Simulation summary

## AlSb (F-43m) with Te on 6.25% of the Sb sites (1.1×10²¹ cm⁻³), periodic array of neutral dopants, at the undoped r2SCAN+rVV10 lattice, no spin-orbit coupling
HSE06 on r2SCAN geometries results
remark: this method missed its lab check
theoretical Δ(EC − EV) of the pristine host with the same density n of jellium-compensated electrons: -0.046 eV

## Si(110), with one H on each top Si atom, Cl atom (bonded to Si of the surface; one of 2 alike) of reacted Cl2 (split into 2 × Cl (on Si)), coverage 0.80 per nm²
r2SCAN ΔSCF on r2SCAN+rVV10 geometries results
remark: not checked against measurements; other products may be lower
Cl 2p3/2 BE shift (reference: Cl attached to Cl in Cl2 vapor): -3.99 eV
chlorine 2p3/2 binding energy shift excluding final-state relaxation (measured from Cl bonded to one neighbouring Cl in Cl2 vapour): -1.68 eV
screening contribution to the Cl 2p3/2 binding energy shift vs. Cl bonded to Cl in gaseous Cl2: -2.31 eV

## amorphous ternary oxide containing indium and gallium in a mole ratio of 1 to 1, O atom (bonded to 3 In and 1 Ga; 3.15 Å from the defect) at an O vacancy holding two H (charge 0; as two H on metals; the missing O was bonded to 3 In and 1 Ga; nearest metals In at 1.9 Å, In at 2.1 Å, Ga at 2.4 Å, In at 2.5 Å and In at 3.9 Å)
DFT-r2SCAN results
remark: such values missed their lab check; a learned potential made the glass
electric quadrupole coupling constant C_Q of the O-17 nucleus: -2.40 MHz
EFG asymmetry parameter η: 0.88

## Ti (P63/mmc), freestanding 1.78-nm-thick (10-11)-oriented thin film, 16 atomic planes, both surfaces ending in Ti 0.37 Å above the adjacent plane as cut
PBEsol on rescaled r2SCAN geometries results
remark: this method missed its lab check on elements' work functions
electron work function: 4.20 eV

## six-coordinate site of α-AlF3(01-12), reaction Al* + 3 F* + SiBr4(g) → Al vacancy + AlF2Br(g) + SiFBr3(g) at a top Al atom (originally bonded to 6 F), periodic surface cell, 1.92 nm² in area
RPBE//r2SCAN+rVV10 results
remark: r2SCAN+rVV10 missed its lab check on which materials etch
overall reaction energy per removed atom: 3.05 eV

## Ni(iPr-amd)2 adsorbed on Al/Ni-terminated NiAl(110) precovered with 2.4 CH3 per nm², 1.64 nm² cell, iPr-amd: N,N'-diisopropylacetamidinate
RPBE//rev-vdW-DF2 results
remark: the same calculation in rev-vdW-DF2 missed its lab check on clean surfaces
E_ads (negative if bound): 1.13 eV

## the reaction chd* → cyclo[CH2CHCHCHCHCH]* + H* on Mo(110) precovered with 2.3 (EtCp) per nm², 1.75 nm² cell, chd: 1,3-cyclohexadiene
harmonic transition-state theory on r2SCAN+rVV10//rev-vdW-DF2 results
remark: the same calculation in rev-vdW-DF2 missed its lab check on clean surfaces' barriers; any barrier to entering the layer is left out; may be too fast, as any rise to the separated fragments isn't counted
log10 of the reactive sticking coefficient at 300 °C, neglecting site blocking by the layer: 0.0

## amorphous 3:2:1 indium-gallium-zinc oxide, O atom (bonded to 2 In and 2 Zn at 1.97 to 2.21 Å), defect-free quenched configuration #3
r2SCAN with semicore states results
remark: such values missed their lab check; a learned potential made the glass
electric quadrupole coupling constant C_Q of the O-17 nucleus: 2.95 MHz

## Ge(111) with a full layer of H, one on each top Ge atom, etch step (*Ge)Ge(OH)3 + H(g) → *Ge• + GeH(OH)3(g) (H• breaking the last Ge-Ge back bond), periodic surface cell, 1.25 nm² in area
HSE06-D3(BJ)//r2SCAN+rVV10 results
remark: not checked against measurements
ΔE_rxn (separated reactants → separated products): -0.67 eV
ΔE from separated reactants to adsorbed products, prior to desorption: -1.08 eV
E_des of the gaseous product: 0.41 eV

## amorphous InGaZnO4 (cooled at 270 K/ps), O atom (bonded to 2 In, 1 Ga and 1 Zn; to 1 In, 1 Ga and 1 Zn without the defect; 3.67 Å from the defect) at an O vacancy with one H 3.5 Å away (charge -1; as H on metal; the missing O was bonded to 1 In and 3 Zn; the metals nearest to the vacant site are In at 1.6 Å, In at 1.8 Å, Zn at 2.0 Å, Zn at 3.6 Å and In at 3.9 Å)
DFT-r2SCAN results
remark: such values missed their lab check; a learned potential made the glass; metals trap two of the electrons, and in HSE06 such forms are almost never as stable as charge +1; includes a lasting rearrangement of the glass
electric quadrupole coupling constant C_Q of the O-17 nucleus: 4.10 MHz
EFG asymmetry parameter η: 0.24

## LiF (Fm-3m), cleavage along the (111) plane, cleaved between atomic layers 1.15 Å apart, one surface Li-terminated and the other F-terminated
DFT-r2SCAN results
cleavage stress σ at an opening of 0.15 Å (unrelaxed): 15.4 GPa
cleavage stress σ at an opening of 0.3 Å (unrelaxed): 25.8 GPa
cleavage stress σ at an opening of 0.45 Å (unrelaxed): 35.6 GPa
cleavage stress σ at an opening of 0.6 Å (unrelaxed): 40.4 GPa
cleavage stress σ at an opening of 0.8 Å (unrelaxed): 44.6 GPa
cleavage stress σ at an opening of 1.05 Å (unrelaxed): 47.5 GPa

## intact Ga-O bond near the interface of amorphous SiO2 on (-201) β-Ga2O3, 0.0 Å into the β-Ga2O3 from interface 1, total charge 0, reaction: Ga-O + NH3 → Ga-NH2 + H-O
DFT-HSE06 results
remark: one path at one site in one model; an end point may not be fully relaxed; more than one step, with one saddle converged; not checked against measurements
ΔETS vs. neutral site + NH3(g): 1.13 eV

## F on N's site with added H near the interface of Al2O3 on GaN(0001), 0.4 Å into the GaN from interface 1, the Ga face, (0001), of GaN against Al2O3
DFT-HSE06 results
remark: one site in one model
total spin magnetization in charge state +1: 0.00 μ_B

## wurtzite GaN (P63mc), Zn on Ga's site next to a vacancy of Ga, net spin 1 μB at charge +1 and 0 μB at charge 0
HISS results
remark: the same atoms are lower as another defect; such values missed their lab check
emission FWHM at 0 K for electron capture in charge state +1: 0.45 eV
emission FWHM at 0 K for hole capture in charge state 0: 0.43 eV

## Hf0.5Zr0.5O2 (orthorhombic) between two W(001) contacts, O atom (bonded to 2 Hf at 2.09 to 2.10 Å and 2 Zr at 2.16 to 2.49 Å; 2.4 Å from the defect's centre; 3.5 Å into the orthorhombic Hf0.5Zr0.5O2 from the electrode's outer plane that the polarization points towards) at an O vacancy (4.1 Å into the orthorhombic Hf0.5Zr0.5O2 from the electrode's outer plane that the polarization points towards) in a stack
LAK ΔSCF on r2SCAN geometries results
remark: atoms' shifts narrowly missed their lab check; one small model of the interface; the oxide's binding energies are probably too high
Fermi-level-referenced O 1s binding energy (calibrated with one measured line): 531.25 eV

## aqueous cleavage of the Si-O bond of Si(OH)3-OC2H5 (a cluster model of deposited SiO2) by water (helped by H3PO4), microsolvated by 3 extra waters, 1 mol/L etchant, associative route
ωB97M-V/C-PCM//B3LYP-D4 results
remark: this method missed its lab check
activation free energy at 25 °C (largest rise from the reactants or any earlier minimum): 71.3 kJ mol⁻¹
log₁₀(k_TST/s⁻¹) per bond (25 °C, [etchant] = 1 M): 0.3